Simulation summary

With GGA-PBEsol, we obtain for an interstitial Na atom (Na_i) in 3C-SiC in F-43m (ground-state configuration along the migration path) (remark: not checked against measurements) an isotropic principal value of the elastic dipole (positive if it expands the crystal) (charge +1, Fermi level at the valence band top) of 20.0 eV. Calculations on a substitutional Se impurity (Se_Si) in Si (charge-state-specific ground-state geometry) with HSE yield an isotropic principal value of the elastic dipole (positive if it expands the crystal) (charge 0) of 2.4 eV. Calculations on a B dopant on a Si site (B_Si) in zinc-blende SiGe (atomically ordered alloy, global-minimum geometry for each charge state q) with HSE (remark: the same atoms are lower as another defect; not checked against measurements) yield an isotropic principal value of the elastic dipole (positive if it expands the crystal) (charge -1, Fermi level at the valence band top) of -9.4 eV. With r²SCAN, we obtain for Al on Zr's site in rock-salt ZrN in Fm-3m (remark: not checked against measurements) an isotropic principal value of the elastic dipole (positive if it expands the crystal) of -9.6 eV. Calculations on interstitial H in CaF2 in Fm-3m (in the lowest form on its migration path) with r²SCAN (remark: a rival form or path lies close; not checked against measurements) yield an isotropic principal value of the elastic dipole (positive if it expands the crystal) (charge -1, Fermi level at the valence band top) of 4.4 eV. With GGA-PBEsol, we obtain for a missing Cu atom (v_Cu) in khatyrkite (Al2Cu) (remark: not checked against measurements) an isotropic principal value of the elastic dipole (positive if it expands the crystal) of -3.9 eV. With HSE, we obtain for a Co dopant on a Mg site (Co_Mg) in MgO (charge-state-specific ground-state geometry) (remark: the supercell may bias an open shell's anisotropy; not checked against measurements) an isotropic principal value of the elastic dipole (positive if it expands the crystal) (charge 0) of 0.7 eV. Calculations on Zn on Co's site in Co in Fm-3m with GGA-PBEsol (remark: the same calculation in RPBE missed its lab check) yield an isotropic principal value of the elastic dipole (positive if it expands the crystal) of 2.8 eV. With GGA-PBEsol, we obtain for a substitutional Mo impurity (Mo_Au) in Au (remark: this method missed its lab check) an isotropic principal value of the elastic dipole (positive if it expands the crystal) of -0.8 eV. Calculations on a Ga dopant on a Si site (Ga_Si) in fluorite-type NiSi2 with r²SCAN (remark: not checked against measurements) yield an isotropic principal value of the elastic dipole (positive if it expands the crystal) of 1.0 eV. Calculations on a substitutional As impurity (As_C) in cubic diamond (C) (charge-state-specific ground-state geometry) with r²SCAN yield an isotropic principal value of the elastic dipole (positive if it expands the crystal) (charge +1, Fermi level at the valence band top) of 31.3 eV. Calculations on an interstitial Sn atom (Sn_i) in InP (ground-state configuration along the migration path) with r²SCAN (remark: a rival form or path lies close; this method missed its lab check) yield an isotropic principal value of the elastic dipole (positive if it expands the crystal) (charge +2, Fermi level at the valence band top) of 15.4 eV. Calculations on a substitutional Ge impurity (Ge_Cu) in Cu with GGA-PBEsol (remark: this method missed its lab check) yield an isotropic principal value of the elastic dipole (positive if it expands the crystal) of 3.7 eV. With GGA-PBEsol, we obtain for a substitutional Co impurity (Co_Pt) in Pt (remark: this method missed its lab check) an isotropic principal value of the elastic dipole (positive if it expands the crystal) of -6.2 eV. Calculations on a Li dopant on a Ga site (Li_Ga) in GaP (charge-state-specific ground-state geometry) with DD-r2SCAN (remark: not checked against measurements) yield an isotropic principal value of the elastic dipole (positive if it expands the crystal) (charge -2, Fermi level at the valence band top) of 0.2 eV. With r²SCAN, we obtain for a Be dopant on a B site (Be_B) in BN in F-43m (charge-state-specific ground-state geometry) (remark: not checked against measurements) an isotropic principal value of the elastic dipole (positive if it expands the crystal) (charge -1, Fermi level at the valence band top) of 6.6 eV.